DFT results

Calculations on AgFeSi2O6 in No. 15 with r2SCAN+U yield a calculated least direct gap of 2.06 eV.